SevenNet-0 (machine-learned potential) predicts that tetragonal C4 Ge1 Si2 Sn1 (space group No. 82) has a formation energy of 0.2 eV/atom. r2SCAN+D3(BJ)-ATM+SOC gives orthorhombic Cd1 Hg3 Te5 Zn1 (space group No. 44) (remark: doubtful: it includes the strain energy of another functional's geometry) a formation energy of -0.3 eV/atom. PET-OMat-S (machine-learned potential) predicts that orthorhombic As2 Cs2 P1 (space group No. 69) has a formation energy of -0.5 eV/atom. r2SCAN+D4 predicts that monoclinic Cl4 Mg4 Se1 Te1 (space group No. 12) (remark: doubtful: it includes the strain energy of another functional's geometry) has a formation energy of -1.8 eV/atom. r²SCAN gives Hf2ZrNbN4 (space group P-6m2) a formation energy of -1.7 eV/atom. PET-OMAD-S (machine-learned potential) predicts that orthorhombic Nb2 Ru6 V1 Zn3 (space group No. 71) has a formation energy of -0.2 eV/atom. PET-OMAD-S (machine-learned potential) predicts that rhombohedral Ag6 Cu1 (space group No. 148) has a formation energy of 0.0 eV/atom. HSE06 predicts that rhombohedral Li1 Se2 V1 (space group No. 160) has a formation energy of -1.0 eV/atom.